Computed values

compound; space group; system; functional; binding energy of one added H atom [eV]; volume that one added H atom takes up [Å³]; change of the cell's net moment with one H atom added [μB]
Li2PtSi3; P63/mmc; interstitial H; r2SCAN; -1.03; 4.2; 0.00